Simulation summary

## hexagonal Ni7Pt (space group P-6m2, No. 187)
PBEsol results
formation energy from the elements: 0.00 eV per atom

## hexagonal RuCoTa (space group P6_3/mmc, No. 194)
WC results
mean density of states in a window of roughly ±0.2 eV centred on E_F: 0.674 states/eV per atom

## GeSn3 (space group Pmmn)
r²SCAN results
volume per atom: 32.0 Å³ per atom

## monoclinic In4CuCo2 (space group C2/m, No. 12), in the Co2CuAl4 lattice
r²SCAN results
net magnetization: 0.27 μB per atom

## Ga2InPAs2 (space group P3m1), -1.5% biaxial strain in the (0001) plane
HSE06 results
unit-cell parameter a: 4.004 angstrom
c-axis lattice parameter: 20.08 angstrom
crystal density: 5.183 g/cc
average nearest-neighbour interatomic distance: 2.439 angstrom
d_min(As–first shell): 2.453 angstrom
maximum distance from As to its first-shell neighbors: 2.623 angstrom

## C26H26S2 (space group P-1), at 4 GPa
mTASK results
remark: doubtful
hole eff. mass (directional harmonic avg.): 1.178 mₑ

## monoclinic Sr6AsP2At3 (space group C2/m, No. 12), C2/m atomic arrangement with 33% mixed pairs
r²SCAN results
relative energy vs. the C2/m ordering with 67% heteroatomic pairs: 0.333 meV per atom

## cubic CuPdPtNi (space group F-43m, No. 216)
AM05 results
net magnetization: 0.33 μB per atom

## KYbO2 (space group R-3m), on the lattice of RbYbO2
PBEsol results
conduction-band effective mass: 0.41 mₑ

## rhombohedral AgAu (space group R-3m, No. 166)
WC results
remark: doubtful: it includes the strain energy of another functional's geometry
relative energy vs. the P21/m polymorph: 8.18 meV per atom

## trigonal BiInPd3Ni (space group P3m1, No. 156)
r²SCAN results
formation energy from the elements: -0.19 eV per atom

## tetragonal CdNa2GeO4 (space group I-4, No. 82)
DD-RSH-CAM results
calculated band gap: 5.67 eV

## tetragonal Ni4Co (space group I4/mmm, No. 139)
SevenNet-l3i5 (machine-learned potential) results
volume per atom: 10.8 Å³ per atom

## rhombohedral Hg4PbMg2S7 (space group R3m, No. 160)
HSE06 results
volume per atom: 26.2 Å³ per atom

## tetragonal PdCa2H4 (space group I4/mmm, No. 139)
LDA results
bulk modulus K: 61 GPa

## trigonal Ni3Rh3Mo4 (space group P3m1, No. 156)
MACE-MPA-0 (machine-learned potential) results
lowest zone-centre optic mode frequency (negative when imaginary): -40.39 cm^-1